formula & case & method & remark & result \\
\hline
gaseous SiHF2Cl & name: chlorodifluorosilane & r2SCAN-D4//ωB97X-D3(BJ) & not checked against measurements; the ion is at best metastable & vertical detachment energy (VDE) of the anion 2.44 eV \\
gaseous RhBr3 & name: rhodium tribromide & r2SCAN-D4//ωB97X-D3(BJ) & not checked against measurements; a ground state's spin is unsure; not a one-electron transition, so may not be a spectrum's first strong band & vertical detachment energy (VDE) of the anion 4.00 eV \\
gaseous Au(CNMe) & name: (methyl isocyanide)gold & ωB97M-V//ωB97X-D3(BJ) & not checked against measurements; unsure, as CCSD(T) disagrees & VDE (anion optimizes to a loose complex of fragments) 2.37 eV \\
gaseous c-C5F8 & name: octafluorocyclopentene & PBE0-D3(BJ)//ωB97X-D3(BJ) & not checked against measurements & vertical detachment energy (VDE) of the anion 2.32 eV \\
gaseous Ta(NtBu)H & name: (tert-butylimido)hydridotantalum & PBE0-D3(BJ)//ωB97X-D3(BJ) & not checked against measurements; lacks the spin-orbit correction & vertical detachment energy (VDE) of the anion 1.06 eV \\
gaseous WF6(SMe2) & name: (dimethyl sulfide)hexafluorotungsten & r2SCAN-D4//ωB97X-D3(BJ) & not checked against measurements; lacks the spin-orbit correction & VDE (anion optimizes to a loose complex of fragments) 3.16 eV \\
gaseous GeMe3(NCO) & name: (isocyanato)trimethylgermane & ωB97M-V//ωB97X-D3(BJ) & not checked against measurements; the ion is at best metastable & vertical detachment energy (VDE) of the anion 1.07 eV \\
gaseous TeMe(SiH3) & name: methyl(silyl)tellurium & ωB97M-V//ωB97X-D3(BJ) & not checked against measurements; spin-contaminated & VDE (anion optimizes to a loose complex of fragments) 2.36 eV \\
gaseous BCl2(NH2) & name: aminodichloroborane & CCSD(T)//ωB97X-D3(BJ) & not checked against measurements; the ion is at best metastable & vertical detachment energy (VDE) of the anion 0.69 eV \\
gaseous RuCl3Br & name: bromotrichlororuthenium & ωB97M-V//ωB97X-D3(BJ) & not checked against measurements & vertical detachment energy (VDE) of the anion 4.97 eV \\
gaseous WCp(CO)(NO) & name: carbonyl(cyclopentadienyl)(nitrosyl)tungsten & B2GP-PLYP-D3(BJ)//ωB97X-D3(BJ) & not checked against measurements; spin-contaminated & vertical detachment energy (VDE) of the anion 2.24 eV \\
gaseous ReH & name: rhenium monohydride & CCSD(T)//ωB97X-D3(BJ) & not checked against measurements; includes a large, rough spin-orbit shift & vertical detachment energy (VDE) of the anion 0.71 eV \\
gaseous ZrI & name: zirconium monoiodide & B2GP-PLYP-D3(BJ)//ωB97X-D3(BJ) & not checked against measurements; spin-contaminated; probably a little low, as the bonds to iodine come out too short & vertical detachment energy (VDE) of the anion 1.18 eV \\
gaseous SH(NEtMe) & name: (ethylmethylamido)hydridosulfur & ωB97M-V//ωB97X-D3(BJ) & not checked against measurements; spin-contaminated & VDE (anion optimizes to a loose complex of fragments) 2.64 eV \\
gaseous Ru(C2H4)(CO) & name: carbonyl(ethylene)ruthenium & PBE0-D3(BJ)//ωB97X-D3(BJ) & not checked against measurements & vertical detachment energy (VDE) of the anion 1.43 eV \\
gaseous Bi(NMe2) & name: (dimethylamido)bismuth & r2SCAN-D4//ωB97X-D3(BJ) & not checked against measurements & vertical detachment energy (VDE) of the anion 1.01 eV \\
gaseous RuMeCl & name: chloro(methyl)ruthenium & CCSD(T)//ωB97X-D3(BJ) & not checked against measurements & vertical detachment energy (VDE) of the anion 2.17 eV \\
gaseous ZrF4(thf) & name: tetrafluoro(tetrahydrofuran)zirconium & B2GP-PLYP-D3(BJ)//ωB97X-D3(BJ) & not checked against measurements; the ion is at best metastable & vertical detachment energy (VDE) of the anion 0.97 eV \\
gaseous TiF3(NH2) & name: amidotrifluorotitanium & CCSD(T)//ωB97X-D3(BJ) & not checked against measurements; a large triples correction & vertical detachment energy (VDE) of the anion 1.91 eV \\
gaseous WCpH2 & name: (cyclopentadienyl)dihydridotungsten & PBE0-D3(BJ)//ωB97X-D3(BJ) & not checked against measurements & vertical detachment energy (VDE) of the anion 1.01 eV \\
gaseous TeOCl & name: chlorooxotellurium & B2GP-PLYP-D3(BJ)//ωB97X-D3(BJ) & not checked against measurements; a ground state's spin is unsure & vertical detachment energy (VDE) of the anion 2.37 eV \\
gaseous IrO2Cl2 & name: dichlorodioxoiridium & ωB97M-V//ωB97X-D3(BJ) & not checked against measurements; the double hybrid and the other functionals disagree; spin-contaminated & vertical detachment energy (VDE) of the anion 5.49 eV \\
gaseous Mo(CO)(PH3) & name: carbonyl(phosphine)molybdenum & PBE0-D3(BJ)//ωB97X-D3(BJ) & not checked against measurements & vertical photodetachment energy of the anion in its rearranged form 2.00 eV \\
gaseous CF2=CFCH=CH2 & name: 1,1,2-trifluoro-1,3-butadiene & PBE0-D3(BJ)//ωB97X-D3(BJ) & not checked against measurements & vertical detachment energy (VDE) of the anion 1.19 eV \\